First-principles data

We ran optB88-vdW on ordered Sn0.75Ge0.25Te0.375Se0.625 (space group I4/mmm) (remark: doubtful: it includes the strain energy of another functional's geometry) and found that its energy of mixing ΔE_mix (reference states: Sn3GeTe4 and Sn3GeSe4, both in space group P4/mmm) is 12.49 meV/atom.
We ran GGA-PBEsol on ordered Sn0.75Ge0.25Te0.625Se0.375 (space group Immm) (remark: doubtful: the cell and its end members may not have kept one structure) and found that its energy of mixing ΔE_mix (reference states: Sn3GeTe4 and Sn3GeSe4, both in space group P4/mmm) is 11.52 meV/atom.